First-principles data

hexagonal Zr3Sn in P63/mmc
functional: rev-vdW-DF2
remark: doubtful: it includes the strain energy of another functional's geometry
formation energy: -0.38 eV per atom

tetragonal Sc2AuTl in P4/mmm
functional: RPA@r2SCAN
formation energy: -0.55 eV per atom